Calculated properties

## Zr2SBr2 (P6_3/mmc), (0001) slab
r2SCAN+D4 results
work function: 3.49 eV